Computed values

According to ωB97X-D3(BJ), gaseous Zr(CH2SiMe3)Cl3 (name: trichloro(trimethylsilylmethyl)zirconium) has a stockholder (Hirshfeld) charge on Zr of 0.64 e, a Hirshfeld charge on the trimethylsilylmethyl ligand of -0.09 e and a net charge on each Cl atom from Hirshfeld population analysis of -0.18 e.

According to ωB97X-D3(BJ), gaseous ZrMeF2 (name: difluoro(methyl)zirconium) has a stockholder (Hirshfeld) charge on Zr of 0.78 e, a Hirshfeld charge on the CH₃ ligand of -0.20 e, a net charge on each F atom from Hirshfeld population analysis of -0.29 e, a Hirshfeld spin population ρ_spin(Zr) of 0.96, a Hirshfeld spin population on CH₃ of 0.02 and a spin population (Hirshfeld) of each fluorine atom of 0.01.

At the ωB97X-D3(BJ) level, gaseous Zr(NMe2)3⁻ (singlet, anion of: tris(dimethylamido)zirconium) (remark: more diffuse functions might bind the anion more) shows a stockholder (Hirshfeld) charge on Zr of 0.13 e and a Hirshfeld group charge per coordinated dimethylamide of -0.37 e.

At the ωB97X-D3(BJ) level, gaseous ZrMeF3 (name: trifluoro(methyl)zirconium) shows a stockholder (Hirshfeld) charge on Zr of 0.97 e, a Hirshfeld charge on the CH₃ ligand of -0.15 e and a net charge on each F atom from Hirshfeld population analysis of -0.27 e.